{"compound": "BiYAg2S4", "space_group": "P3m1", "method": "DFT-PBE", "D_calc [g cm⁻³]": 5.48, "energy relative to competing phases [meV per atom]": 1, "cohesive energy per atom [eV per atom]": 3.81}
{"compound": "RuFeNbLu", "space_group": "F-43m", "method": "DFT-r2SCAN", "D_calc [g cm⁻³]": 10.78, "cohesive energy per atom [eV per atom]": 5.56, "total density of states (TDOS) at E_F [per eV per atom]": 0.533}
{"compound": "La2CF", "space_group": "Fd-3m", "method": "DFT-r2SCAN", "D_calc [g cm⁻³]": 6.54, "energy relative to competing phases [meV per atom]": 2, "cohesive energy per atom [eV per atom]": 5.76, "total density of states (TDOS) at E_F [per eV per atom]": 0.38}
{"compound": "InPtNiSb", "space_group": "P3m1", "method": "DFT-r2SCAN", "D_calc [g cm⁻³]": 10.89, "energy relative to competing phases [meV per atom]": 30, "cohesive energy per atom [eV per atom]": 4.23, "total density of states (TDOS) at E_F [per eV per atom]": 0.43}
{"compound": "TiNaCs3O4", "space_group": "Pnma", "method": "DFT-r2SCAN", "D_calc [g cm⁻³]": 4.30, "energy relative to competing phases [meV per atom]": 0, "cohesive energy per atom [eV per atom]": 4.37}
{"compound": "Ga3Si5P2", "space_group": "R-3m", "method": "DFT-r2SCAN", "D_calc [g cm⁻³]": 3.33, "energy relative to competing phases [meV per atom]": 31, "cohesive energy per atom [eV per atom]": 4.04, "total density of states (TDOS) at E_F [per eV per atom]": 0.11}
{"compound": "TaGaSr2N4", "space_group": "I-4", "method": "DFT-PBE", "D_calc [g cm⁻³]": 6.12, "energy relative to competing phases [meV per atom]": 95, "cohesive energy per atom [eV per atom]": 5.26}
{"compound": "Co2LiO4H", "space_group": "P-3m1", "method": "DFT-r2SCAN", "D_calc [g cm⁻³]": 5.09, "cohesive energy per atom [eV per atom]": 4.59}
{"compound": "AgBa", "space_group": "Pm-3m", "expt.": "AgBa (FeB type, Pnma): density = 5.68 g/cm³ (X-ray diffraction)", "method": "DFT-r2SCAN", "D_calc [g cm⁻³]": 6.00, "energy relative to competing phases [meV per atom]": 39, "cohesive energy per atom [eV per atom]": 2.68, "total density of states (TDOS) at E_F [per eV per atom]": 0.94}
{"compound": "In2AcLa5", "space_group": "P4/mmm", "method": "DFT-PBEsol", "D_calc [g cm⁻³]": 7.58, "total density of states (TDOS) at E_F [per eV per atom]": 1.50}
{"compound": "CaPb3S4", "space_group": "R-3m", "method": "DFT-r2SCAN", "D_calc [g cm⁻³]": 6.34, "cohesive energy per atom [eV per atom]": 3.89}
{"compound": "AcYFr2S4", "space_group": "R-3m", "method": "DFT-r2SCAN", "D_calc [g cm⁻³]": 5.57}